Calculated properties

Crystal  System  Method  Remark  N-H bond length, charge state 0 [Å]  Harmonic N-H stretch wavenumber, charge state 0 [1/cm]  Anharmonic N-H stretch wavenumber, charge state 0 [1/cm]  Harmonic N-D stretch wavenumber at charge state 0 [1/cm]  Anharmonically corrected N-D stretch wavenumber for charge state 0 [1/cm]
N dangling-bond site backed by two Si with H added, close to the Si3N4/polar-Al0.25Ga0.75N interfaces  interface 2, Al0.25Ga0.75N (000-1) (N face)/amorphous Si3N4, d = 2.6 Å into the Si3N4  DFT-r2SCAN  one site in one model; this method missed its lab check  1.021  3331  3120  2434  2321